Simulation summary

At the DD-PBE0 on HSE06 geometries level, O-site C paired with an O vacancy defect in m-HfO$_2$ (charge -1, spin 1/2, on the O site with 4 Hf at a mean 2.20 Å and the O site with 3 Hf at a mean 2.08 Å, about C1 symmetry, nucleus: O with 3 Hf at 2.05 to 2.14 Å, 3.61 Å from the atom with the most spin) shows an isotropic ¹⁷O HFCC of -10.9 MHz, an axial component of the ¹⁷O hyperfine tensor, (A∥ − A$_{iso}$)/2 of -2.71 MHz, a ¹⁷O C$_Q$ of 0.84 MHz and a spin density integrated over the atom's Voronoi cell of 0.041 electrons.
According to r2SCAN on HSE06 geometries, B on Si's site next to interstitial H in alpha-quartz SiO2 (P3221) (charge +1, spin 1/2, about C1 symmetry, nucleus: O with 2 Si at 1.60 to 1.64 Å, 2.63 Å from the atom with the most spin) (remark: HSE06, which gave the structure, may spread the hole too far; in a test radical the isotropic part was over 25% off the all-electron value) has an isotropic ¹⁷O HFCC of -11.6 MHz and an axial component of the ¹⁷O hyperfine tensor, (A∥ − A$_{iso}$)/2 of -9.48 MHz.